formula	symmetry	functional	result
PdFeGe2	P2_1/m	DFT (r2SCAN)	largest atomic moment 1.94 μB; magnetisation 0.00 T; size of the spin polarisation at Fermi level 0.0 %; lead of parallel spins over the best other order -81 meV per magnetic atom
Co2Ba2O5	P2_1/c	r²SCAN+U	largest atomic moment 2.64 μB; magnetisation 0.00 T; lead of parallel spins over the best other order -202 meV per magnetic atom
MnLi2SiO4	Pm	r²SCAN+U	largest atomic moment 4.00 μB; magnetisation 0.00 T; lead of parallel spins over the best other order -71.4 meV per magnetic atom
FeRb2Cl4	Fmmm	r²SCAN+U+rVV10	largest atomic moment 3.59 μB; magnetisation 0.00 T; lead of parallel spins over the best other order -49 meV per magnetic atom